We ran rVV10 on a gallium substitutional on germanium (site 1 of 2) in SnGe₂Sb₂Te₆ [Cm] (on 1 of 6 sublattice sites) and found that its ΔE_sub is -0.26 eV.

We ran PBE on a lead substitutional on aluminum (next to 3 As and 1 P) in Al₂GaP₂As [P3m1] (on 1 of 8 sublattice sites) (remark: doubtful: it includes the strain energy of another functional's geometry) and found that its ΔE_sub is 2.43 eV.

When Mg substituting for Li in RbLi2H3 [P-3m1] (1 in 8) is calculated with PET-OMat-S+D3(BJ) (machine-learned potential), the ΔE_sub is 0.61 eV.

We ran PBE on a tin substitutional on antimony in half-Heusler PtMnSb (on 1 of 8 sublattice sites) and found that its ΔE_sub is 0.01 eV.

When V substituting for Mo (site 2 of 3) in TaMoN2 [P3] (1 in 9) is calculated with PET-OMat-S (machine-learned potential), the ΔE_sub is -1.55 eV.

When a phosphorus substitutional on nitrogen (site 3 of 4) in Hf₈N₅ [P4̄m2] (on 1 of 10 sublattice sites) is calculated with r2SCAN+rVV10 (remark: doubtful: it includes the strain energy of another functional's geometry), the ΔE_sub is 3.29 eV.

When a bismuth substitutional on tantalum in NbTaN₂ [P6̄m2] (on 1 of 9 sublattice sites) is calculated with PET-OMat-S (machine-learned potential), the ΔE_sub is 6.09 eV.

We ran PBE on a titanium substitutional on scandium in cryolite-type ScNa₃Cl₆ (on 1 of 4 sublattice sites) and found that its ΔE_sub is 2.31 eV.

We ran MACE-MPA-0 (machine-learned potential) on a lead substitutional on tin in SnCu₂Mg [P6₃/mmc] (on 1 of 6 sublattice sites) and found that its ΔE_sub is 0.73 eV.

When a phosphorus substitutional on tellurium in SnSiTe [P4/nmm] (on 1 of 8 sublattice sites) is calculated with r2SCAN+rVV10, the ΔE_sub is 0.87 eV.

When a chlorine substitutional on sulfur in VMoS₂Se₂ [P6̄m2] (on 1 of 8 sublattice sites) is calculated with PBE+D3(BJ), the ΔE_sub is -0.46 eV.

We ran PBE on a bromine substitutional on selenium in Sn₂S₃Se [R3̄m] (on 1 of 4 sublattice sites) (remark: doubtful: it includes the strain energy of another functional's geometry) and found that its ΔE_sub is -0.24 eV.

We ran r2SCAN on a boron substitutional on carbon (site 2 of 3) in Mo₆C₅ [C2/m] (on 1 of 15 sublattice sites) and found that its ΔE_sub is -0.64 eV.

We ran PET-OMat-S (machine-learned potential) on a barium substitutional on rubidium in RbCsSb₂O₆ [Fm3̄m] (on 1 of 4 sublattice sites) and found that its ΔE_sub is -4.53 eV.

When Sb substituting for Se in MoReS3Se [P3m1] (1 in 4) is calculated with PBE+D3(BJ) (remark: doubtful: the cells may differ in a second way, such as a distortion that only some of them made, so their differences needn't come from the stated change), the ΔE_sub is -0.09 eV.

When a hafnium substitutional on zirconium in C14 Os₂Zr (on 1 of 12 sublattice sites) is calculated with r2SCAN+SOC (remark: doubtful: it includes the strain energy of another functional's geometry), the ΔE_sub is -0.02 eV.

We ran PBEsol on V substituting for Mo in K3Mo2O7I [P63/mmc] (1 in 4) and found that its ΔE_sub is 0.68 eV.

When an antimony substitutional on selenium in TlAgSe [Pnma] (on 1 of 8 sublattice sites) is calculated with MACE-MPA-0 (machine-learned potential) (remark: doubtful: it relaxed to a cell whose proportions differ from the given one's by over 8%), the ΔE_sub is 1.16 eV.

We ran PBE on a boron substitutional on carbon (site 2 of 2) in W₂C [P3̄1m] (on 1 of 9 sublattice sites) and found that its ΔE_sub is -0.31 eV.

When a tin substitutional on antimony in chalcostibite CuSbS₂ (on 1 of 8 sublattice sites) is calculated with PET-MAD-S 1.6 (machine-learned potential), the ΔE_sub is -0.33 eV.

When a sulfur substitutional on nitrogen in In₂NP [R3m] (on 1 of 7 sublattice sites) is calculated with PBE+D3 (remark: doubtful: it includes the strain energy of another functional's geometry), the ΔE_sub is -2.28 eV.

We ran SevenNet-0 (machine-learned potential) on a phosphorus substitutional on sulfur in MoTiS₂Te₂ [P6̄m2] (on 1 of 8 sublattice sites) (remark: doubtful: it includes the strain energy of another functional's geometry) and found that its ΔE_sub is 0.82 eV.

When a germanium substitutional on aluminum in AlIn₂As₂Sb [P3m1] (on 1 of 4 sublattice sites) is calculated with PBE+D3 (remark: doubtful: it includes the strain energy of another functional's geometry), the ΔE_sub is 1.05 eV.

When Mg substituting for Al in delafossite CuAlO2 [R-3m] (under +0.8% of biaxial strain in the (0001) plane, 1 in 7) is calculated with MACE-MPA-0+D3(BJ) (machine-learned potential), the ΔE_sub is 1.78 eV.

We ran r2SCAN on a gold substitutional on cadmium in CdS [R3m] (-0.75% biaxial strain in the (111) plane, 1/16 doping) and found that its ΔE_sub is 2.78 eV.

When a zinc substitutional on arsenic (next to 3 As, 2 Hf and 3 Mo) in MoHfAs₄ [Cm] (on 1 of 24 sublattice sites) is calculated with PBEsol, the ΔE_sub is 1.14 eV.

We ran r2SCAN+SOC on Ga substituting for Si in fluorite-type CoSi2 [Fm-3m] (1 in 16) and found that its ΔE_sub is 0.77 eV.

We ran PET-OMat-S (machine-learned potential) on a gold substitutional on silver in InAg [P6̄m2] (on 1 of 18 sublattice sites) and found that its ΔE_sub is -0.33 eV.

When Zr substituting for Nb in ScNbO4 [Pmc21] (1 in 4) is calculated with PET-OMat-S (machine-learned potential), the ΔE_sub is -0.73 eV.

When a tantalum substitutional on hafnium in Ti₃Hf [P4/mmm] (on 1 of 8 sublattice sites) is calculated with PBE, the ΔE_sub is 0.08 eV.

We ran MACE-MPA-0 (machine-learned potential) on an oxygen substitutional on nitrogen (site 2 of 4) in GeSi₂N₄ [P2₁/m] (on 1 of 16 sublattice sites) and found that its ΔE_sub is -1.89 eV.

When a gallium substitutional on carbon in YNaC₂O₆ [C2] (on 1 of 6 sublattice sites) is calculated with SevenNet-0+D3(BJ) (machine-learned potential), the ΔE_sub is 2.41 eV.